| Formula | Space group | System | measured | Method | Remark | Result |
|---|---|---|---|---|---|---|
| Ge1 Se3 Zn1 | R-3, No. 148 | - | - | rVV10 | - | energy of formation -0.23 eV/atom |
| anatase hafnium dioxide | - | - | HfO2 (phase not stated): band gap 5.8 eV (approximate value) | hybrid DFT (HSE06) | - | calculated band gap 6.08 eV |
| Al1 Na1 Se4 Sn1 | I-4, No. 82 | - | - | DFT-PBEsol | - | shear modulus (Hill average) 8.39 GPa; Young's modulus (Hill average) 21.83 GPa; elastic constant C11 36.22 GPa; elastic constant C12 9.50 GPa; elastic constant C13 15.12 GPa; elastic constant C33 18.87 GPa |
| Br1 Cl3 I8 | P1, No. 1 | biaxially strained by -0.75% in the (100) plane | - | r2SCAN+D3(BJ) | - | lattice constant a 7.260 Å; lattice constant b 7.247 Å; lattice constant c 9.514 Å; density 4.148 g/cm³; mean distance to the nearest neighbour 2.660 Å; shortest distance from I to its first shell of neighbours 2.404 Å |
| SnBrI3 | P21 | at 2 GPa | - | HSE06+D3(BJ) | doubtful; without LO-TO splitting | top optical phonon 270 cm-1 |
| Co2Ge2Si | P-3m1 | - | - | hybrid DFT (HSE06) | - | calculated band gap 0.00 eV |
| Ba1 Sr1 | Cmmm, No. 65 | - | - | SG4 | without LO-TO splitting | top optical phonon 90 cm-1 |
| Ge2 Pb1 Sn1 | Pmc21, No. 26 | - | - | PET-OMat-S (machine-learned potential) | without LO-TO splitting | top optical phonon 205 cm-1 |